DFT results

* SrZrSi2O7 (space group Cmcm): vdW-DF-cx (remark: doubtful: it includes the strain energy of another functional's geometry) E_form -3.2 eV/atom